Compound & Space group & Case & Functional & Remark & Result \\
\hline
α-quartz GeO2 & P3121 & complex formed by P substituting for Ge and Al substituting for Ge (P_Ge–Al_Ge), charge +1, spin 1/2, about C1 symmetry, nucleus: Al with 4 O at 1.69 to 1.85 Å, part of the defect, 1.85 Å from the atom with the most spin & DD-PBE0 on HSE06 geometries & HSE06, which gave the structure, may spread the hole too far; the sign means little, as η is near 1 & e²qQ/h of ²⁷Al -13.9 MHz \\
intermediate of the gas-phase oxidative addition Ir(acac) + CH4 → IrH(acac)(CH3) & - & singlet, with both the old and the new bonds; acac: acetylacetonate & r2SCAN-D4//ωB97X-D3(BJ) & not checked against measurements & enthalpy relative to the separated reactants at 298 K -78.9 kJ mol⁻¹ \\
a-InGaZnO (In:Ga:Zn = 4:1:1) & - & O atom (bonded to 2 In and 2 Zn at 1.95 to 2.20 Å), pristine structure from quench run 6 & r2SCAN with semicore states & such values missed their lab check; a learned potential made the glass; the sign means little, as η is near 1 & ¹⁷O C_Q 1.88 MHz \\
gaseous Al(MeCp)Me & - & name: methyl(methylcyclopentadienyl)aluminium & binary-encounter-Bethe (BEB) theory on G0W0 levels//ωB97X-D3(BJ) & not checked against measurements & σ_ion (total, electron impact, 50 eV) 21.4 Å²; σ_ion (total, electron impact, 70 eV) 22.0 Å²; σ_ion (total, electron impact, 100 eV) 21.0 Å²; σ_ion (total, electron impact, 200 eV) 16.1 Å²; σ_ion (total, electron impact, 500 eV) 9.22 Å²; σ_ion (total, electron impact, 1000 eV) 5.53 Å² \\
a-InGaZnO (In:Ga:Zn = 2:3:1) & - & Ga atom (bonded to 4 O; 2.49 Å from the defect) at interstitial H (charge -1; as a hydroxyl; nearest metals Ga at 2.4 Å, Ga at 2.5 Å, In at 2.6 Å, Ga at 2.8 Å and In at 3.2 Å) & LAK on r2SCAN geometries & such values missed their lab check; a learned potential made the glass; the structure isn't a minimum in HSE06; metals trap two of the electrons, and in HSE06 such forms are almost never as stable as charge +1 & ⁷¹Ga quadrupole coupling C_Q (eQV_zz/h) 24.0 MHz \\
gallium silicate model compound SiF3-OGa(OH)2(H2O) undergoing H3PO4-facilitated Si–O hydrolysis in water & - & 3 extra explicit H2O, [etchant] = 1 M, associative pathway & ωB97M-V/SMD//B3LYP-D4 & this method missed its lab check; the change with temperature is unreliable; the vibrations don't confirm a saddle; the metal has fewer neighbors than in many solids, so may react far more easily than its film; the metal may hold too few waters; forms with a further bridge, which can be much lower, were left out & Gibbs energy of activation at 80 °C taken as the largest increase from the reactants or any preceding minimum on or off the reaction path 31.8 kJ mol⁻¹; log10(k_Eyring/s⁻¹) per bond at 80 °C with 1 mol/L etchant 8.2; Gibbs energy of activation at 160 °C taken as the largest increase from the reactants or any preceding minimum on or off the reaction path 43.3 kJ mol⁻¹; log10(k_Eyring/s⁻¹) per bond at 160 °C with 1 mol/L etchant 7.7 \\
Ga1 N1 & - & complex formed by a native Ga interstitial and In substituting for Ga (Ga_i–In_Ga), charge +1, atom: In with 4 N at 2.10 to 2.16 Å, part of the defect & r2SCAN ΔSCF & such values missed their lab check, which had only other elements & In 3d core-level binding energy shift relative to substitutional In on the Ga site in charge state 0 0.56 eV; initial-state component of the In 3d XPS chemical shift, referenced to indium substituting for gallium in the 0 charge state 0.62 eV; core-hole screening contribution to the In 3d binding-energy shift with respect to substitutional In_Ga with charge 0 -0.06 eV \\
amorphous Ga-Zn oxide (Ga:Zn = 1:1) & - & O atom (bonded to 1 Ga and 2 Zn; 3.40 Å from the defect) at an O vacancy (charge 0; the missing O was bonded to 2 Ga and 1 Zn; nearest metals Ga at 1.5 Å, Ga at 1.6 Å, Zn at 2.3 Å, Zn at 3.3 Å and Ga at 3.6 Å) & r²SCAN & not checked against measurements; a learned potential made the glass; with the core hole its sign may differ & O 1s XPS binding energy shift (initial-state approximation) referenced to the mean of all O sites in the defect-free film -0.41 eV; initial-state chemical shift of the O 1s XPS binding energy from the same atom's defect-free value -0.01 eV \\
bilayer In2S3 in the α-In2Se3 structure, fourfold sides facing inward, on the sliding path from AcBbA BcCaB to AcBbA CaAbC stacking & - & with -2% biaxial strain applied, stacking notation starts at the bottom, capitals mark anions & optB86b-vdW & the same calculation in r2SCAN+rVV10 missed its lab check; a layer's own planes slip at some shifts, so it may keep its form only by symmetry & Frenkel–Kontorova soliton width for a shear wall 3.63 nm \\
gas-phase dissociative ionization e⁻ + Sc(NH2)(OEt)2 → Sc(NH2)(OEt)⁺ + OEt + 2 e⁻ & - & - & PBE0-D3(BJ)//ωB97X-D3(BJ) & not checked against measurements; a structure keeps a stray imaginary mode & 0 K thermochemical threshold energy 10.42 eV \\
amorphous GeSe2 & - & reaction Ge-Se + HCl → Ge-Cl + H-Se of one molecule with one Ge-Se bond, lowest found in a search over such bonds & rev-vdW-DF2 on r2SCAN+rVV10 geometries & the same calculation in r2SCAN+rVV10 missed its lab check on reaction energies; a learned potential made the glass & overall reaction energy from the free gas molecule and guest-free glass to the product (negative if downhill) -0.36 eV \\
rutile SnO2 & P42/mnm & N on O's site next to Sb on Sn's site, charge +1, spin 1/2, about Cs symmetry, nucleus: O with 1 Sb at 2.00 Å and 2 Sn at 2.12 Å, 2.85 Å from the atom with the most spin, mean of 2 alike & PBEsol on HSE06 geometries & - & isotropic hyperfine parameter a for ¹⁷O -1.37 MHz; ¹⁷O dipolar hyperfine coupling T (A∥ = a_iso + 2T) -4.74 MHz; e²qQ/h for ¹⁷O 6.56 MHz; net unpaired spin inside the atomic Voronoi polyhedron 0.026 electrons \\